According to r2SCAN meta-GGA, an O atom (bonded to 3 Ga; 3.05 Å from the defect) at interstitial H (charge +1; as a hydroxyl; nearest metals Ga at 2.3 Å, Ga at 2.3 Å, Ga at 2.5 Å, Ga at 3.3 Å and Ga at 3.3 Å) in non-crystalline Ga-Zn oxide of metal composition Ga:Zn = 5:1 (remark: such values missed their lab check; a learned potential made the glass) has an oxygen-17 quadrupolar coupling C_Q of 4.74 MHz and a quadrupole asymmetry parameter η of 0.18.

At the r2SCAN with semicore states level, an O atom (bonded to 3 Ga at 1.89 to 1.92 Å) in non-crystalline Ga-Zn oxide of metal composition Ga:Zn = 1:1 (defect-free quenched configuration #3) (remark: such values missed their lab check; a learned potential made the glass) shows an oxygen-17 quadrupolar coupling C_Q of 5.85 MHz.

According to r2SCAN with semicore states, an O atom (bonded to 2 In and 2 Zn at 1.97 to 2.34 Å) in non-crystalline In-Zn oxide of metal composition In:Zn = 1:2 (defect-free quenched configuration #7) (remark: such values missed their lab check; a learned potential made the glass; the sign means little, as η is near 1) has an oxygen-17 quadrupolar coupling C_Q of 2.14 MHz.

At the HSE06 on r2SCAN geometries level, an O atom (bonded to 2 Ga and 1 Zn; 3.34 Å from the defect) at an O vacancy holding one H (charge -1; as H on metal; the missing O was bonded to 2 In and 1 Zn; nearest metals In at 1.5 Å, In at 1.8 Å, Zn at 2.1 Å, Ga at 3.3 Å and Zn at 3.5 Å) in low-density a-InGaZnO4 (ρ = 5.24 g/cm³) (remark: such values missed their lab check; a learned potential made the glass; it may ionize in a larger cell; metals trap two of the electrons, and in HSE06 such forms are almost never as stable as charge +1) shows an oxygen-17 quadrupolar coupling C_Q of 5.14 MHz.

According to r2SCAN meta-GGA, an O atom (bonded to 3 Ga; 3.14 Å from the defect) at interstitial H (charge +1; as a hydroxyl; nearest metals Ga at 2.3 Å, Ga at 2.4 Å, Ga at 2.7 Å, Ga at 2.7 Å and Ga at 3.0 Å) in amorphous Ga2O3 (remark: such values missed their lab check; a learned potential made the glass) has an oxygen-17 quadrupolar coupling C_Q of 4.93 MHz and a quadrupole asymmetry parameter η of 0.75.

According to LAK on r2SCAN geometries, an O atom (bonded to 3 In and 1 Zn at 1.95 to 2.50 Å) in a-InGaZnO (In:Ga:Zn = 10:1:1) (defect-free quenched configuration #6) (remark: such values missed their lab check; a learned potential made the glass) has an oxygen-17 quadrupolar coupling C_Q of 3.91 MHz.

According to LAK on r2SCAN geometries, an O atom (bonded to 2 In and 1 Ga; 3.24 Å from the defect) at an O vacancy with one H 2.0 Å away (charge -1; as H on metal; the missing O was bonded to 1 In and 2 Ga; the metals nearest to the vacant site are Ga at 1.5 Å, In at 1.6 Å, Ga at 2.3 Å, Ga at 3.3 Å and Zn at 3.6 Å) in a-InGaZnO (In:Ga:Zn = 1:4:1) (remark: such values missed their lab check; a learned potential made the glass; metals trap two of the electrons, and in HSE06 such forms are almost never as stable as charge +1) has an oxygen-17 quadrupolar coupling C_Q of 5.12 MHz.

According to HSE06 on r2SCAN geometries, an O atom (bonded to 2 In and 1 Ga; 3.04 Å from the defect) at an O vacancy holding one H (charge -1; as H on metal; the missing O was bonded to 2 In and 2 Ga; nearest metals In at 1.9 Å, Ga at 1.9 Å, Ga at 2.1 Å, In at 2.6 Å and Ga at 3.5 Å) in non-crystalline In-Ga oxide of metal composition In:Ga = 2:1 (remark: such values missed their lab check; a learned potential made the glass; metals trap two of the electrons, and in HSE06 such forms are almost never as stable as charge +1) has an oxygen-17 quadrupolar coupling C_Q of 5.23 MHz.

According to HSE06 on r2SCAN geometries, an O atom (bonded to 1 In and 2 Ga; 2.12 Å from the defect) at an O vacancy (charge 0; the missing O was bonded to 1 In, 1 Ga and 2 Zn; nearest metals Ga at 1.7 Å, Zn at 2.0 Å, In at 2.4 Å, Zn at 2.5 Å and Ga at 3.2 Å) in amorphous In-Ga-Zn oxide (In:Ga:Zn = 3:2:1) (remark: such values missed their lab check; a learned potential made the glass; the sign means little, as η is near 1) has an oxygen-17 quadrupolar coupling C_Q of 5.50 MHz.

At the HSE06 on r2SCAN geometries level, an O atom (bonded to 2 In and 2 Zn; 3.82 Å from the defect) at an O vacancy (charge +2; the missing O was bonded to 2 In, 1 Ga and 1 Zn; nearest metals Ga at 1.6 Å, Zn at 1.9 Å, In at 2.5 Å, In at 2.7 Å and In at 3.3 Å) in a-InGaZnO (In:Ga:Zn = 2:1:2) (remark: such values missed their lab check; a learned potential made the glass; includes a lasting rearrangement of the glass) shows an oxygen-17 quadrupolar coupling C_Q of -3.65 MHz.

At the LAK on r2SCAN geometries level, an O atom (bonded to 3 Ga; 1.90 Å from the defect) at an O vacancy holding one H (charge -1; as H on metal; the missing O was bonded to 1 In and 3 Ga; nearest metals Ga at 1.7 Å, Ga at 1.9 Å, Ga at 2.2 Å, In at 2.5 Å and Ga at 3.4 Å) in amorphous In-Ga oxide (In:Ga = 1:2) (remark: such values missed their lab check; a learned potential made the glass; it may ionize in a larger cell; metals trap two of the electrons, and in HSE06 such forms are almost never as stable as charge +1) shows an oxygen-17 quadrupolar coupling C_Q of 5.23 MHz.

According to r2SCAN meta-GGA, an O atom (bonded to 3 Ga; 3.44 Å from the defect) at an O vacancy holding one H (charge -1; as H on metal; the missing O was bonded to 1 In and 2 Ga; nearest metals Ga at 1.6 Å, Ga at 2.0 Å, In at 2.2 Å, Ga at 3.3 Å and Ga at 3.3 Å) in non-crystalline In-Ga oxide of metal composition In:Ga = 1:5 (remark: such values missed their lab check; a learned potential made the glass; metals trap two of the electrons, and in HSE06 such forms are almost never as stable as charge +1) has an oxygen-17 quadrupolar coupling C_Q of 6.10 MHz and a quadrupole asymmetry parameter η of 0.15.

At the LAK on r2SCAN geometries level, an O atom (bonded to 3 In; 3.19 Å from the defect) at an O vacancy with one H 2.8 Å away (charge -1; as H on metal; the missing O was bonded to 4 In; the metals nearest to the vacant site are In at 1.8 Å, In at 2.1 Å, In at 2.1 Å, In at 2.6 Å and In at 3.7 Å) in am-In2O3 (remark: such values missed their lab check; a learned potential made the glass; it may ionize in a larger cell; metals trap two of the electrons, and in HSE06 such forms are almost never as stable as charge +1) shows an oxygen-17 quadrupolar coupling C_Q of 4.95 MHz.

According to r2SCAN meta-GGA, an O atom (bonded to 1 In, 1 Ga and 1 Zn; 3.22 Å from the defect) at an O vacancy holding two H (charge 0; as two H on metals; the missing O was bonded to 3 In and 1 Zn; nearest metals In at 2.2 Å, Zn at 2.2 Å, In at 2.3 Å, In at 2.5 Å and Ga at 3.2 Å) in a-InGaZnO (In:Ga:Zn = 4:1:1) (remark: such values missed their lab check; a learned potential made the glass) has an oxygen-17 quadrupolar coupling C_Q of 5.07 MHz and a quadrupole asymmetry parameter η of 0.42.

According to LAK on r2SCAN geometries, an O atom (bonded to 2 In, 1 Ga and 1 Zn; to 1 In, 1 Ga and 1 Zn without the defect; 2.98 Å from the defect) at an O vacancy holding one H (charge -1; as H on metal; the missing O was bonded to 1 In, 1 Ga and 2 Zn; nearest metals In at 1.6 Å, Ga at 1.6 Å, Zn at 2.5 Å, Ga at 2.9 Å and Zn at 2.9 Å) in a-InGaZnO (In:Ga:Zn = 1:1:2) (remark: such values missed their lab check; a learned potential made the glass; metals trap two of the electrons, and in HSE06 such forms are almost never as stable as charge +1) has an oxygen-17 quadrupolar coupling C_Q of 1.40 MHz.

At the r2SCAN meta-GGA level, an O atom (bonded to 3 Ga; 1.65 Å from the defect) at interstitial H (charge -1; as a hydroxyl; nearest metals Ga at 2.2 Å, Ga at 2.2 Å, Zn at 2.4 Å, Ga at 2.9 Å and Ga at 3.1 Å) in non-crystalline Ga-Zn oxide of metal composition Ga:Zn = 2:1 (remark: such values missed their lab check; a learned potential made the glass; metals trap two of the electrons) shows an oxygen-17 quadrupolar coupling C_Q of 4.35 MHz and a quadrupole asymmetry parameter η of 0.71.

At the r2SCAN with semicore states level, an O atom (bonded to 3 In and 1 Ga at 1.88 to 2.49 Å) in a-InGaZnO (In:Ga:Zn = 5:1:3) (defect-free quenched configuration #5) (remark: such values missed their lab check; a learned potential made the glass) shows an oxygen-17 quadrupolar coupling C_Q of 2.54 MHz.

According to r2SCAN meta-GGA, an O atom (bonded to 4 Zn; 3.75 Å from the defect) at interstitial H (charge -1; as a hydroxyl; nearest metals Zn at 2.3 Å, Zn at 2.3 Å, Zn at 2.4 Å, Zn at 2.4 Å and Zn at 2.5 Å) in non-crystalline Ga-Zn oxide of metal composition Ga:Zn = 1:5 (remark: such values missed their lab check; a learned potential made the glass; it may ionize in a larger cell; metals trap two of the electrons, and in HSE06 such forms are almost never as stable as charge +1; includes a lasting rearrangement of the glass; the sign means little, as η is near 1) has an oxygen-17 quadrupolar coupling C_Q of 1.11 MHz and a quadrupole asymmetry parameter η of 0.95.

At the HSE06 on r2SCAN geometries level, an O atom (bonded to 1 Ga and 2 Zn; 2.60 Å from the defect) at interstitial H (charge -1; as a hydroxyl; nearest metals Ga at 2.4 Å, Ga at 2.7 Å, Ga at 2.7 Å, Zn at 2.7 Å and Zn at 2.7 Å) in a-InGaZnO (In:Ga:Zn = 1:3:2) (remark: such values missed their lab check; a learned potential made the glass; metals trap two of the electrons, and in HSE06 such forms are almost never as stable as charge +1; includes a lasting rearrangement of the glass) shows an oxygen-17 quadrupolar coupling C_Q of 5.06 MHz.

According to r2SCAN with semicore states, an O atom (bonded to 1 Ga and 2 Zn at 1.83 to 1.96 Å) (the lower in coupling of 2 such) in a-InGaZnO (In:Ga:Zn = 1:1:4) (defect-free quenched configuration #5) (remark: such values missed their lab check; a learned potential made the glass) has an oxygen-17 quadrupolar coupling C_Q of 4.74 MHz.

At the LAK on r2SCAN geometries level, an O atom (bonded to 3 In and 1 Zn at 2.12 to 2.30 Å) in non-crystalline In-Zn oxide of metal composition In:Zn = 2:1 (defect-free quenched configuration #6) (remark: such values missed their lab check; a learned potential made the glass) shows an oxygen-17 quadrupolar coupling C_Q of 2.06 MHz.

At the HSE06 on r2SCAN geometries level, an O atom (bonded to 1 Ga and 3 Zn; 2.74 Å from the defect) at an O vacancy with one H 3.8 Å away (charge -1; as H on metal; the missing O was bonded to 2 Ga and 1 Zn; the metals nearest to the vacant site are Zn at 1.7 Å, Ga at 1.8 Å, Zn at 2.1 Å, Zn at 2.4 Å and Zn at 2.8 Å) in non-crystalline Ga-Zn oxide of metal composition Ga:Zn = 1:2 (remark: such values missed their lab check; a learned potential made the glass; metals trap two of the electrons, and in HSE06 such forms are almost never as stable as charge +1; the sign means little, as η is near 1) shows an oxygen-17 quadrupolar coupling C_Q of 1.04 MHz.

At the HSE06 on r2SCAN geometries level, an O atom (bonded to 4 In; 3.28 Å from the defect) at interstitial H (charge -1; as H on metal; nearest metals In at 1.7 Å, In at 2.5 Å, In at 3.1 Å, In at 3.3 Å and In at 3.4 Å) in non-crystalline In-Zn oxide of metal composition In:Zn = 5:1 (remark: such values missed their lab check; a learned potential made the glass; usually not the lowest form at this charge; includes a lasting rearrangement of the glass) shows an oxygen-17 quadrupolar coupling C_Q of 1.71 MHz.

At the HSE06 on r2SCAN geometries level, an O atom (bonded to 1 In, 1 Ga and 1 Zn; 3.91 Å from the defect) at interstitial H (charge -1; as a hydroxyl; nearest metals Ga at 2.3 Å, Zn at 2.6 Å, In at 2.7 Å, Ga at 2.8 Å and In at 2.8 Å) in amorphous In-Ga-Zn oxide (In:Ga:Zn = 3:1:2) (remark: such values missed their lab check; a learned potential made the glass; it may ionize in a larger cell; metals trap two of the electrons, and in HSE06 such forms are almost never as stable as charge +1) shows an oxygen-17 quadrupolar coupling C_Q of -3.65 MHz.